Be3CdZn2Te6 [P3m1], As substituting for Te (site 2 of 6), 1 in 24 | PET-OMat-S (machine-learned potential) | substitutional energy: 0.66 eV
orthorhombic Ga6 Ni5 [Immm] | GAM (remark: doubtful: it includes the strain energy of another functional's geometry) | formation enthalpy: -0.57 eV atom⁻¹
tetragonal Ni2 Pd1 Pt1 [P4/mmm] | PBEsol | lattice parameter along the a axis: 3.775 Å | c lattice constant: 3.570 Å
(10-10)-oriented rhombohedral Ga3 Rh4 Sc1 surface [R-3m], 3.7 Å thick | r2SCAN | surface energy γ: 1.93 J/m^2
(100)-oriented tetragonal Pt8 Ti1 surface [I4/mmm], 12.4 Å thick | HSE06 | work function: 5.25 eV
(100)-oriented tetragonal C5 Hf4 Zr1 surface [I4/m], 14.6 Å thick | HSE06 | work function: 3.86 eV
tetragonal Ag1 Hf2 Nb1 [P4/mmm], V_Hf×, 32 atoms per supercell, pure elements as reference | r2SCAN | E_f: 2.63 eV
monoclinic Cs2 Na1 O4 V1 [P21/m], Vac_Cs× (7-fold site), 32 atoms per supercell, pure elements as reference | r²SCAN+D3(BJ)-ATM (remark: doubtful: it includes the strain energy of another functional's geometry) | E_f: 4.97 eV
Sn3GeSi6 [R3m], Bi substituting for Sn (site 2 of 3), 1 in 12 | SG4 | calculated occupied-unoccupied gap: 0.000 eV
tetragonal Al8 Co3 Pt2 Ru3 [I4/mmm] | PET-OMat-S (machine-learned potential) | bulk modulus B: 188 GPa
monoclinic Cl4 Li1 Tl1 [C2/m] | r²SCAN+D4 | volume per atom: 24.3 Å³/atom
La3Ag2Zn [P4/mmm] | r2SCAN | volume per atom: 27.3 Å³/atom
Ag1 Br1 Cl1, V_Cl× in a sheet, 36-atom supercell | r2SCAN | thickness between the outermost atoms: 3.537 Å | mean outward NN displacement Δr around the defect: 0.304 Å | maximum host-atom displacement: 0.415 Å
famatinite Cu3SbS4 [I-42m], Nb_Sb, site fraction 1/4 | r²SCAN+rVV10 (remark: doubtful: the average over energy may be far from the value at the Fermi level itself, and can even change the other way) | electronic density of states near the Fermi level (within about 0.4 eV): 0.226 states/eV per atom
(010)-oriented monoclinic Cu2 In2 Mg1 S5 surface [Cm], 3.9 Å thick | PBEsol | calculated bandgap: 1.15 eV
TaCoAl2 [P4/mmm] | MS1 | electronic density of states near the Fermi level (within about 0.4 eV): 0.429 states/eV per atom
trigonal Br2 Cl1 Cs3 [P-3m1] | HSE06 | calculated largest spacing between adjacent energy levels near the Fermi level: 5.571 eV | calculated occupied-unoccupied gap: 5.571 eV
monoclinic Bi1 Ge2 S2 Sb1 Te3 [Cm] | r²SCAN+rVV10 (remark: doubtful: it includes the strain energy of another functional's geometry) | energy relative to the composition-weighted average of Ge2Bi2S2Te3 and Ge2Sb2S2Te3 in their R3m forms: -1.021 meV/atom
monoclinic Nb2 Ta9 [C2/m] | HSE06 | electronic density of states near the Fermi level (within about 0.4 eV): 1.090 states/eV per atom
RhNi4 [I4/m], (110) surface, 4.0 Å film | PBEsol+SOC | magnetization M: 0.75 μ_B/atom
rhombohedral Cr1 Cs1 Te2 [R-3m] | r2SCAN | lattice parameter along the a axis: 4.207 Å | c lattice constant: 25.80 Å
tetragonal Fe1 Si2 [P4/mmm], Ti_Si, site fraction 1/16 | rev-vdW-DF2 (remark: doubtful: it includes the strain energy of another functional's geometry) | substitutional energy: -0.03 eV
SrCaTi2F12 [R-3m] | r²SCAN+D3(BJ)-ATM | volume per atom: 12.3 Å³/atom
Fe1 Pd2 Zn1, (110) film, thickness ~8 Å, In replacing the outermost Zn atoms | vdW-DF-cx (remark: doubtful) | electronic density of states near the Fermi level (within about 0.2 eV): 0.617 states/eV per atom | spin polarization near the Fermi level: -55.78 %